First-principles data

Sc₂Pd₅Al [Pbam, #55] | PBEsol | density of states within about 0.4 eV of the Fermi energy 0.536 states/eV per atom
NbW3SSe7 [Pm], neutral W vacancy (site 1 of 3), 24-atom cell | r2SCAN (remark: doubtful: the cell, or its vacuum, may be too small for this result) | density of states within about 0.4 eV of the Fermi energy 0.160 states/eV per atom
In₃B₃P₅As [P3m1, #156], Cd(In) defect (site 2 of 3), sublattice concentration 1/9 | r2SCAN+SOC | density of states within about 0.4 eV of the Fermi energy 0.107 states/eV per atom
NbW3S4Te4 [Pm], Cl substituting for S (site 2 of 4), 1 in 8 | MGGAC | density of states within about 0.4 eV of the Fermi energy 0.280 states/eV per atom
MoPt₉Cu₂ [P4/mmm, #123], neutral V(Mo) defect, 48 atoms per supercell | PBEsol | density of states within about 0.4 eV of the Fermi energy 0.952 states/eV per atom
Mg7In2Ga [P3m1], neutral In vacancy (8-fold site), 40-atom cell | PBEsol | density of states within about 0.4 eV of the Fermi energy 0.333 states/eV per atom
ScRhGaAl₄ [P4/mmm, #123], neutral Gaᵢ defect, 28 atoms per supercell | PBEsol (remark: doubtful: a label or description may not fit the structure that was computed) | density of states within about 0.4 eV of the Fermi energy 0.377 states/eV per atom
Ti₆CO₂ [Pnnm, #58], neutral V(C) defect, 36 atoms per supercell | r2SCAN | density of states within about 0.4 eV of the Fermi energy 0.644 states/eV per atom
Hf24Ga6SiC17 [P31m] | OFR2 | density of states within about 0.4 eV of the Fermi energy 0.209 states/eV per atom
Pt2CuAl [P4/mmm], Cd substituting for Cu, 1 in 8 | PBEsol | density of states within about 0.4 eV of the Fermi energy 0.202 states/eV per atom
CrAu₁₂Ag₃ [P4/mmm, #123] | BEEF-vdW | density of states within about 0.4 eV of the Fermi energy 0.340 states/eV per atom | spin polarization near the Fermi level 4.83 % | maximum local spin moment 3.719 μ_B
TaW₃S₂Se₆ [Pm, #6], neutral Se(W) defect (site 2 of 3), 24 atoms per supercell | rVV10 | density of states within about 0.4 eV of the Fermi energy 0.218 states/eV per atom
Ru3Pd2Ni3Ge8 [Pm], neutral Ru interstitial, 32-atom cell | r2SCAN+rVV10 | density of states within about 0.4 eV of the Fermi energy 0.344 states/eV per atom
YRh₂Sn [P4/mmm, #123] | TM | density of states within about 0.4 eV of the Fermi energy 0.600 states/eV per atom
Pb2CdSnTe4 [P4mm], Bi substituting for Te (next to 1 Cd, 1 Pb and 4 Sn), 1 in 16 | r2SCAN | density of states within about 0.4 eV of the Fermi energy 0.190 states/eV per atom
V₅Se₄ [I4/m, #87], Rh(V) defect (12-fold site), sublattice concentration 1/15 | r2SCAN-L | density of states within about 0.4 eV of the Fermi energy 0.878 states/eV per atom
Mo6Co [I4/mmm] | PBEsol | density of states within about 0.4 eV of the Fermi energy 1.021 states/eV per atom | spin polarization near the Fermi level -9.79 % | maximum local spin moment 1.111 μ_B
D024 TiPt3 [P63/mmc], Cd substituting for Pt (site 2 of 2), 2.78% Cd | PBEsol | density of states within about 0.4 eV of the Fermi energy 0.595 states/eV per atom
Sr₃MgP [Pm3̄m, #221], Se(P) defect, sublattice concentration 1/8 | r2SCAN | density of states within about 0.4 eV of the Fermi energy 0.808 states/eV per atom
La₆In₂C [Fm3̄m, #225] | BEEF-vdW | density of states within about 0.4 eV of the Fermi energy 1.091 states/eV per atom
Ca₂Ag₅Zn₂ [P4/mmm, #123], neutral Zn(Ca) defect (12-fold site), 36 atoms per supercell | PBEsol | density of states within about 0.4 eV of the Fermi energy 0.370 states/eV per atom
Sc₃ZnO [P6₃/m, #176], F(O) defect, sublattice concentration 1/6 | HSE06 | density of states within about 0.4 eV of the Fermi energy 0.723 states/eV per atom
Sc₆Sn₂S [P3̄m1, #164] | PBEsol | density of states within about 0.4 eV of the Fermi energy 1.062 states/eV per atom
β-molybdenum digermanide [I4/mmm, #139], Sr(Mo) defect, sublattice concentration 1/9 | HSE06 | density of states within about 0.4 eV of the Fermi energy 0.207 states/eV per atom
Ti5Si3 [I4/mcm], neutral B interstitial, 32-atom cell | HSE03 | density of states within about 0.4 eV of the Fermi energy 0.768 states/eV per atom
Ti₃Nb₂Al₂C₃ [R3̄m, #166] | r2SCAN+SOC | density of states within about 0.4 eV of the Fermi energy 0.335 states/eV per atom
Ru₂Cu₃Al₁₀ [P1̄, #2] | MVS | density of states within about 0.4 eV of the Fermi energy 0.380 states/eV per atom
U₂Ir₂Sn [P4/mbm, #127], neutral V(Sn) defect, 30 atoms per supercell | PBEsol+SOC (remark: doubtful) | density of states within about 0.4 eV of the Fermi energy 1.953 states/eV per atom | total spin moment ms of the cell 6.475 μ_B | maximum local spin moment 0.557 μ_B | largest orbital moment magnitude on any atom 0.946 μ_B
Ca₂Ir₃ZnGa₄ [P4̄m2, #115], neutral Ir(Ca) defect, 30 atoms per supercell | LDA | density of states within about 0.4 eV of the Fermi energy 0.459 states/eV per atom
Ti3Se2 [I4/mmm] | rVV10 | density of states within about 0.4 eV of the Fermi energy 0.698 states/eV per atom
V₃Co₇ [C2/m, #12] | PBEsol | density of states within about 0.4 eV of the Fermi energy 1.022 states/eV per atom
LaAu₅ [P6/mmm, #191], Zn(Au) defect (6-fold site), 6.67% Zn doping | AM05 | density of states within about 0.4 eV of the Fermi energy 0.565 states/eV per atom